First-principles data

Crystal & Space group & Theory & Frequency of the lowest Γ-point optical mode (negative values denote imaginary frequencies) [cm-1] \\
\hline
Y2Ru2Ga & Immm & r²SCAN & 95.33 \\